First-principles data

According to DFT (r2SCAN), delafossite ScCuO2 in R-3m (remark: without LO-TO splitting) has an ω$_{max}$(Γ) of 700 1/cm.